| Crystal | Space group | System | Functional | VBM depth below vacuum [eV] |
|---|---|---|---|---|
| CsI3 (001) surface | Pnma | 15.7 Å film | PW91 | 6.10 |
| SnSi3 | Cmcm | (001) surface, 4.0 Å film, hydrogen-capped | HSE06@PBE | 5.42 |